First-principles data

With r2SCAN, we obtain for Ta7Nb in I4/mmm a cell parameter a of 4.674 angstrom and a c of 13.21 angstrom.
With PET-OMat-S+D3(BJ) (machine-learned potential), we obtain for BiBrCaSeTe in #12 an atomic volume of 32.4 Å³/atom.
Calculations on a (110) slab of In5S7 in #12 (7.2 Å film) with PET-MAD-S 1.6 (machine-learned potential) yield a specific surface energy of 0.49 J m⁻².
With optB88-vdW, we obtain for Cr4GaNiS8 in #119 an electronic DOS in a window of about ±0.4 eV centered on the Fermi energy of 0.439 states/eV per atom, a DOS spin polarization near EF of 58.77 % and a largest single-site spin moment (m_max) of 2.744 Bohr magnetons.
With HSEsol+SOC, we obtain for a (101) slab of HgS (mercuric sulfide) in #136 (14.4 Å film) a calculated minimum vertical band gap of 2.917 eV. Measurements on bulk HgS (α (cinnabar, hexagonal), P3121) find a band gap of 2.0 eV.
Calculations on CoIr9Ti2 in #123 with PBEsol (remark: not the ground state) yield a cell parameter a of 3.806 angstrom and a c of 11.45 angstrom.
With r2SCAN, we obtain for H_i^× in F3Na2O4SV in #2 (44-atom cell) a net μ_spin per cell of 9 Bohr magnetons and a largest single-site spin moment (m_max) of 1.863 Bohr magnetons.
Calculations on a (010) slab of BiIn4 in #12 (4.7 Å film) with PBEsol yield a mean nearest-neighbour (NN) spacing of 3.071 angstrom, a z_max − z_min of the slab's atomic positions of 2.588 angstrom and a shortest interatomic distance of 3.026 angstrom.
Calculations on a (100) slab of Pt3W in #59 (9.1 Å film) with AM05 yield an electronic DOS in a window of about ±0.2 eV centered on the Fermi energy of 0.780 states/eV per atom.
Calculations on a (10-10) slab of InTi5 in #189 (17.5 Å film) with rev-vdW-DF2 yield a calculated VBM–CBM gap of 0.00 eV.
With PBEsol, we obtain for Rb_Fr in Cl3FrTl in #148 (1 in 6) (remark: doubtful: the result may have an error that comes from the set-up or the analysis) an average bond length at the dopant site (12 nearest neighbors) of 3.894 angstrom.
Calculations on BiOsSe in #14 with optPBE-vdW (remark: doubtful: it includes the strain energy of another functional's geometry) yield a ΔHf of 0.06 eV per atom.